First-principles data

When V_O defect in the interface region of a-Al₂O₃ on a-InGa₃Zn₂O₈ (z = 3.0 Å into a-Al₂O₃ (z = 0 at interface 1), bonding neighbors: 3 Al) is calculated with HISS (remark: one site in one model; a metastable level in HSE06; a nearby site is lower; a lower state of another sort isn't counted; a lower structure may be missing; the same calculation in HSE06 missed its lab check), the transition level above valence band of amorphous InGa3Zn2O8 (+2/+1) is 3.70 eV.